DFT results

| Compound | Space group | Theory | Result |
|---|---|---|---|
| Ba$_6$AgIn$_3$ | P2$_1$/m | DFT-r2SCAN | states at the Fermi level per eV per atom of its element (Ba 5d) 0.64; states at the Fermi level per eV per atom of its element (Ag 4d) 0.023; states at the Fermi level per eV per atom of its element (In 5s) 0.039; states at the Fermi level per eV per atom of its element (In 5p) 0.46 |
| Cs3RbSc2Br9 | P-3m1 | r²SCAN+rVV10 | formation energy -1.97 eV/atom |
| Sr$_2$ScPd$_4$Sb$_3$ | P-4m2 | DFT-r2SCAN | electrons per atom (filled shells, Sc 3d) 1.8; band centre from the Fermi level (filled shells, Sc 3d) -2.30 eV; electrons per atom (filled shells, Pd 4d) 9.4; band centre from the Fermi level (filled shells, Pd 4d) -3.33 eV; electrons per atom (filled shells, Sb 5s) 1.6; band centre from the Fermi level (filled shells, Sb 5s) -9.91 eV |
| SrSeS$_2$ | C2/c | DFT-r2SCAN | r2SCAN gap without the coupling 0.95 eV |